Calculations on Zr$_2$HfN$_4$ (space group Cmcm) with DFT-HSE06 yield a magnetization M of 0.00 Bohr magnetons per atom.